First-principles data

the gas-phase dissociation SiH2(OMe2) → SiH(OMe2) + H by B2GP-PLYP-D3(BJ)//ωB97X-D3(BJ) (remark: not checked against measurements) -> bond dissociation energy (BDE) at 0 K 3.23 eV
α-quartz silicon dioxide in #154, B_Si–H_i complex, net spin 1 μB at charge -1 and 0 μB at charge -2 by r²SCAN (remark: one charge is never the lowest (negative U); it has rearranged away from the named sites; the pair isn't bound at some charges; this method missed its lab check) -> double acceptor level (2-/-) above E_v 4.69 eV, double acceptor level (2-/-) below E_c 1.92 eV